{"compound": "adsorbed CH2NCCH splitting into adsorbed CHCN and CH2 on θ-CuAl2(101) (Al/Cu-terminated)", "method": "rev-vdW-DF2", "N-C separation at the saddle point for the dissociating bond [Å]": 2.02, "magnitude of the imaginary frequency at the transition state in the rigid-slab approximation [cm^-1]": 389, "net adsorbate charge at the transition state from Bader analysis [e]": -1.59, "ZPE(TS) − ZPE(reactant state) [eV]": -0.10}